manganese cobalt germanide (MnCoGe) (Pnma), (001)-oriented surface, thickness t = 3.5 Å; HSE06; magnetic moment 1.90 Bohr magnetons per atom